{"formula": "C₁₅H₁₀Cl₃NO₂", "sg": "P1̄", "xc": "r2SCAN+rVV10", "calculated energy gap [eV]": 2.68}
{"formula": "C₈H₈N₂", "sg": "P2₁2₁2₁", "xc": "r2SCAN+rVV10", "hole mass along the a-axis [mₑ]": 5.7, "mh* (∥ c) [mₑ]": 6.9, "hole mass along the b-axis [mₑ]": 9.2}
{"formula": "Ba₂HOBr", "sg": "Cmme", "xc": "r2SCAN+rVV10", "E_hull [meV/atom]": 0.0, "cohesion energy [eV/atom]": 4.37, "ρ_calc [g/cc]": 4.80}
{"formula": "Nb₆SI₉", "sg": "P1̄", "xc": "HSE", "calculated energy gap [eV]": 1.05}